MS0 predicts that the (11$\bar{2}$0) facet of HfInSe$_2$ (space group R3m) (7.2-Å-thick slab) has a work function Φ of 4.14 eV.
AM05 predicts that Al$_2$GaTe$_3$ (space group C2/m) has a density of states within about 0.4 eV of the Fermi energy of 0.345 states/eV per atom.
PET-OMat-S+D3(BJ) (machine-learned potential) gives a neutral Zn vacancy (4-fold site) in Zn2TiO4 (space group Imma) (28-atom cell, from the pure elements) a formation energy E$_f$ of 5.27 eV.
DFT-HSE06 predicts that Sn substituting for Ga (site 2 of 2) in MnGa2O4 (space group I-4) (1 in 10) (remark: doubtful: the moment doesn't fit the electron count, so bands are partly filled on this k-mesh) has a calculated max. energy gap near E$_F$ of 1.797 eV, a calculated energy of the lowest unoccupied state relative to the highest occupied state of 0.000 eV, a net μ$_{spin}$ per cell of 25.75 μB and a maximum site-projected spin moment of 4.548 μB.
DFT-PBEsol gives SrMg$_2$F$_6$ (space group P$\bar{3}$1m) a mean atomic volume of 13.6 Å³/atom.
DFT-HSE06 predicts that Ge replacing Sn (Ge$_\text{Sn}$) in Au$_2$AgIn$_2$Sn (space group P$\bar{4}$m2) (1-in-4 replacement) has a substitutional energy of 0.49 eV.
AM05 gives a thin (001)-oriented layer of LaAuIn (thickness t ≈ 12 Å (ordered-cell indices), Ca substitution at the outermost La sites) a calculated band gap of 0.00 eV.
DFT-HSE06 predicts that a thin (11$\bar{2}$0)-oriented layer of PdAuCuSn$_2$ (thickness t ≈ 9 Å (ordered-cell indices)) has a density of states within about 0.2 eV of the Fermi energy of 0.297 states/eV per atom.